r2SCAN+rVV10 gives monoclinic KHSO5·H2O (space group C2/c) an elastic constant (C11) of 51.9 GPa, an elastic constant (C12) of 20.6 GPa, an elastic constant (C13) of 13.9 GPa, an elastic constant (C22) of 40.8 GPa, an elastic constant (C23) of 16.0 GPa and an elastic constant (C33) of 39.8 GPa. DFT (r2SCAN) predicts that triclinic La4AgCu6S10 (space group P-1) has an elastic constant (C45) of -5.4 GPa, an elastic constant (C46) of -4.9 GPa and an elastic constant (C56) of 2.4 GPa. DFT (r2SCAN) gives Sc3AsTe (space group P21/m) an elastic constant (C46) of 0.2 GPa. r2SCAN+U gives Na4FeO4 (space group P-1) an elastic constant (C11) of 118 GPa, an elastic constant (C12) of 36.0 GPa, an elastic constant (C13) of 30.8 GPa, an elastic constant (C22) of 114 GPa, an elastic constant (C23) of 38.2 GPa and an elastic constant (C33) of 89.4 GPa. DFT (r2SCAN) predicts that monoclinic MgAu2Zn2Ga2 (space group C2/m) has an elastic constant (C46) of -8.5 GPa. DFT (r2SCAN) predicts that LaPd2Au (space group Pmma) has an elastic constant (C11) of 169 GPa, an elastic constant (C12) of 72.7 GPa, an elastic constant (C13) of 70.3 GPa, an elastic constant (C22) of 187 GPa, an elastic constant (C23) of 88.2 GPa and an elastic constant (C33) of 131 GPa. DFT (r2SCAN) gives tetragonal Cu3Si (space group I4/mmm) an elastic constant (C11) of 219 GPa, an elastic constant (C12) of 133 GPa, an elastic constant (C13) of 133 GPa, an elastic constant (C33) of 220 GPa, an elastic constant (C44) of 85.3 GPa and an elastic constant (C66) of 84.2 GPa. DFT (r2SCAN) predicts that monoclinic La2Mg3Rh2 (space group C2/m) has an elastic constant (C46) of 0.4 GPa. DFT (r2SCAN) gives monoclinic LaZrTaN3 (space group P21/m) an elastic constant (C44) of 146 GPa, an elastic constant (C55) of 95.9 GPa, an elastic constant (C66) of 119 GPa, an elastic constant (C15) of 15.0 GPa, an elastic constant (C25) of -11.5 GPa and an elastic constant (C35) of 4.8 GPa. DFT (r2SCAN) gives hexagonal Sr2PtCuP2 (space group P-6m2) an elastic constant (C11) of 173 GPa, an elastic constant (C12) of 76.4 GPa, an elastic constant (C13) of 37.8 GPa, an elastic constant (C33) of 119 GPa and an elastic constant (C44) of 38.7 GPa. r2SCAN+U gives orthorhombic Bi2FeIrO8 (space group Cmmm) an elastic constant (C44) of 53.3 GPa, an elastic constant (C55) of 97.6 GPa and an elastic constant (C66) of 27.0 GPa. r2SCAN+rVV10 predicts that tetragonal CsPbBr3 (space group P4/mbm) has an elastic constant (C11) of 27.9 GPa, an elastic constant (C12) of 19.1 GPa, an elastic constant (C13) of 14.4 GPa, an elastic constant (C33) of 54.4 GPa, an elastic constant (C44) of 5.5 GPa and an elastic constant (C66) of 14.4 GPa. DFT (r2SCAN) gives orthorhombic CaMg5Pd2 (space group Immm) an elastic constant (C11) of 61.0 GPa, an elastic constant (C12) of 37.1 GPa, an elastic constant (C13) of 41.7 GPa, an elastic constant (C22) of 93.6 GPa, an elastic constant (C23) of 33.1 GPa and an elastic constant (C33) of 63.7 GPa. DFT (r2SCAN) gives monoclinic BaSiO3 (space group C2/c) an elastic constant (C44) of 41.1 GPa, an elastic constant (C55) of 43.8 GPa, an elastic constant (C66) of 31.4 GPa, an elastic constant (C15) of 3.3 GPa, an elastic constant (C25) of -3.2 GPa and an elastic constant (C35) of 4.7 GPa. DFT (r2SCAN) gives Y2Mn2C3 (space group C2/m) an elastic constant (C11) of 222 GPa, an elastic constant (C12) of 72.8 GPa, an elastic constant (C13) of 72.2 GPa, an elastic constant (C22) of 229 GPa, an elastic constant (C23) of 102 GPa and an elastic constant (C33) of 285 GPa. DFT (r2SCAN) gives L12 Ni3Cu an elastic constant (C11) of 271 GPa, an elastic constant (C12) of 174 GPa and an elastic constant (C44) of 131 GPa.